Computed values

At the DFT-PBEsol level, a (001) slab of CrB-type nickel monoboride (slab thickness = 8.9 Å) shows a mean distance to the nearest neighbour of 1.927 Å, a distance between the film's outermost nuclei of 7.332 Å and a shortest distance between two atoms of 1.787 Å.
At the DFT-PBE level, a (010) slab of C3Ge2Si6Sn [Cm] (slab thickness = 16.2 Å) shows a mean distance to the nearest neighbour of 2.043 Å, a distance between the film's outermost nuclei of 15.54 Å and a shortest distance between two atoms of 1.800 Å.
At the DFT-PBEsol level, a (100) slab of CGe2Si [Pmn2_1] (slab thickness = 6.2 Å) shows a mean distance to the nearest neighbour of 2.019 Å, a distance between the film's outermost nuclei of 4.545 Å and a shortest distance between two atoms of 1.772 Å.
At the PBE+D3(BJ) level, a two-dimensional structure of FeOCl-type zirconium nitride bromide (2-layer stack) shows a mean distance to the nearest neighbour of 2.346 Å, a height between the outermost atoms of 14.64 Å and a mean spacing of the layers of 8.686 Å.
According to DFT-PBE, the (11-20) surface of TiAs [P63/mmc] (9.1 Å film) has a mean distance to the nearest neighbour of 2.500 Å, a distance between the film's outermost nuclei of 7.792 Å and a shortest distance between two atoms of 2.442 Å.
At the DFT-PBEsol level, a (010) slab of Ge2SnTe3 [Cm] (slab thickness = 8.5 Å) shows a mean distance to the nearest neighbour of 2.798 Å, a distance between the film's outermost nuclei of 6.606 Å and a shortest distance between two atoms of 2.758 Å.
According to PBE+D3(BJ), a two-dimensional structure of PtS2 (platinum disulfide) [P-3m1] (4-layer stack) has a mean distance to the nearest neighbour of 2.394 Å, a height between the outermost atoms of 16.61 Å and a mean spacing of the layers of 4.718 Å.
According to DFT-PBEsol, a (100) slab of Al3PSb2 [Cmc2_1] (slab thickness = 12.5 Å) has a mean distance to the nearest neighbour of 2.465 Å, a distance between the film's outermost nuclei of 10.84 Å and a shortest distance between two atoms of 2.360 Å.
According to DFT-PBEsol, a (100) slab of beta-tin-type indium antimonide [I-4m2] (slab thickness = 11.6 Å) has a mean distance to the nearest neighbour of 3.013 Å, a distance between the film's outermost nuclei of 9.342 Å and a shortest distance between two atoms of 2.993 Å.
At the DFT-PBEsol level, the (100) surface of CoCuO4 [Cmmm] (9.1 Å film) shows a mean distance to the nearest neighbour of 1.820 Å, a distance between the film's outermost nuclei of 8.414 Å and a shortest distance between two atoms of 1.701 Å.
According to DFT (r2SCAN), the (11-20) surface of Ga3AlAs4 [P3m1] (6.0 Å film) has a mean distance to the nearest neighbour of 2.431 Å, a distance between the film's outermost nuclei of 4.425 Å and a shortest distance between two atoms of 2.402 Å.
At the DFT-PBEsol level, a (110) slab of half-Heusler LuNiSb (slab thickness = 10.9 Å) shows a mean distance to the nearest neighbour of 2.609 Å, a distance between the film's outermost nuclei of 8.935 Å and a shortest distance between two atoms of 2.523 Å.